- amorphous In-Ga oxide (In:Ga = 1:1), O atom (neighbours Ga at 1.86 Å (which has 3 O), Ga at 1.94 Å (5 O), In at 2.07 Å (7 O); 3.32 Å from the defect) at an O vacancy (charge 0; the missing O was bonded to 1 In and 2 Ga; nearest metals Ga at 1.6 Å, In at 1.6 Å, Ga at 2.7 Å, Ga at 3.0 Å and In at 3.2 Å), 1 eV broadening, energy scale calibrated to ZnO's measured peak: LAK with a full core hole on r2SCAN geometries (remark: not checked against measurements; a learned potential made the glass) peak absorption cross section at the oxygen K edge (1st peak out of 3) 0.73 Mb, absolute height of the 2nd of 3 peaks in the oxygen K-edge absorption spectrum 0.73 Mb, O K-edge absorption cross section at the 3rd of 3 peaks 0.96 Mb
- titanium (space group P63/mmc), N diffusing interstitially, highest-lying saddle-point configuration for nitrogen migration in the [001] direction, 5-fold coordinated by titanium: r²SCAN energy ħω of the lower of the two N modes transverse to the diffusion path (frozen lattice) 50 meV, higher vibrational energy ħω of N perpendicular to the migration path (host atoms fixed) 83 meV
- InGaZnO4 in a low-density amorphous state at 5.24 g/cm³, O atom (neighbours Zn at 1.91 Å (which has 4 O), In at 2.10 Å (5 O), Zn at 2.10 Å (4 O), In at 2.22 Å (5 O)), quenched, defect-free, sample ID 4, 1 eV broadening applied, energy calibrant: measured ZnO peak: LAK with a full core hole on r2SCAN geometries (remark: not checked against measurements; a learned potential made the glass) peak absorption cross section at the oxygen K edge (1st peak out of 3) 1.00 Mb, absolute height of the 2nd of 3 peaks in the oxygen K-edge absorption spectrum 0.83 Mb, O K-edge absorption cross section at the 3rd of 3 peaks 0.41 Mb
- intermediate formed when AlCl3 undergoes gas-phase ligand exchange with AlH3 to yield AlHCl2 and AlH2Cl, spin singlet, original and newly formed bonds coexisting: ωB97M-V//ωB97X-D3(BJ) (remark: not checked against measurements) ΔH_298 with respect to the isolated reactants -132.6 kJ/mol